Computed values

[DFT (PBEsol)] BaAlBO3F2 [P63/m], neutral F vacancy, 48-atom cell: net spin magnetisation per cell = 1 Bohr magnetons, maximum local spin moment = 0.043 Bohr magnetons
[WC] ordered Ba₀.₅Sr₀.₅SnSe₂ [P2/m, No. 10], Ag_Sn defect (site 1 of 2), 1 out of 8 (remark: doubtful): net spin magnetisation per cell = 0.405 Bohr magnetons, maximum local spin moment = 0.035 Bohr magnetons
[r2SCAN meta-GGA] triclinic CaGe₂O₅, Nb_Ca defect, Nb doping level: 25% (remark: doubtful: the moment doesn't fit the electron count, so bands are partly filled on this k-mesh): net spin magnetisation per cell = 2.088 Bohr magnetons, maximum local spin moment = 1.169 Bohr magnetons
[PBEsol+D3] In3AlAs2Sb2 [P1], neutral Sb vacancy (next to 1 Al and 3 In), 32-atom cell (remark: doubtful: the moment doesn't fit the electron count, so bands are partly filled on this k-mesh): net spin magnetisation per cell = 0.505 Bohr magnetons, maximum local spin moment = 0.168 Bohr magnetons